Simulation summary

trigonal Ni$_{2}$Ge$_{3}$ (P$\bar{3}$m1, no. 164) by PBE → V/N 15 A^3/atom
trigonal Al$_{2}$GaP$_{2}$As (P3m1, no. 156), neutral Al vacancy defect (Vac$_\text{Al}$) (next to 4 P), 24-atom simulation cell by PBE+D3(BJ) (remark: doubtful: the moment doesn't fit the electron count, so bands are partly filled on this k-mesh) → M$_{tot}$ per cell 0.889 μ_B, highest spin moment of any atom 0.103 μ_B
orthorhombic KLaTi$_{2}$O$_{6}$ (Amm2, no. 38), Sc replacing La (Sc$_\text{La}$), sublattice concentration 1/4 by BLYP → calculated widest band gap in the vicinity of the Fermi level 2.204 eV, calculated energy of the lowest unoccupied state relative to the highest occupied state 2.204 eV
rhombohedral Hg$_{2}$Mg$_{3}$S$_{4}$Se (R3m, no. 160) by HSE06 → calculated band-gap energy 1.1 eV
rock salt yttrium antimonide (Fm$\bar{3}$m, no. 225), neutral Li in an interstitial position (Li$_\text{i}$), 32-atom simulation cell by vdW-DF2 → electronic density of states near the Fermi level (within about 0.4 eV) 0.169 states/eV per atom
tetragonal Na$_{6}$AsPS$_{8}$ (P$\bar{4}$, no. 81), neutral As-on-S antisite (As$_\text{S}$) (next to 1 P), 32-site supercell, all Δμ = 0 relative to the elemental phases by PBEsol+D3(BJ) (remark: doubtful: it includes the strain energy of another functional's geometry) → ΔE$_{f}$ 2.7 eV
MgC4H4O4 (C2), neutral O vacancy (site 2 of 2), 26-atom cell by PBEsol → mean outward relaxation of the nearest neighbours around the defect -0.444 Å, maximum host-atom displacement Δr$_{max}$ 0.859 Å
hexagonal Ge$_{3}$Sn$_{3}$P$_{6}$N$_{2}$ (P$\bar{6}$, no. 174) by PET-MAD-S 1.6 (machine-learned potential) → V/N 23 A^3/atom
rhombohedral CuCrAsBr (R3m, no. 160) by PET-OMat-S (machine-learned potential) → lowest optical-branch frequency at the BZ center (negative for an imaginary mode) 27.22 1/cm
monoclinic ordered SnS$_{1.5}$Se$_{0.5}$ (C2/m, no. 12), two-dimensional (2D) nanosheet, 2 layers thick by LDA (remark: doubtful) → electron effective mass 0.36 m₀
LaPd2Zn (P63/mmc), (10-10) surface, 11.4 Å film by PBE → electronic density of states near the Fermi level (within about 0.2 eV) 0.493 states/eV per atom
indium monotelluride, slab model of the (001) surface, approx. thickness 9 Å, Zn instead of the outermost In by AM05 → vacuum work function 4.4 eV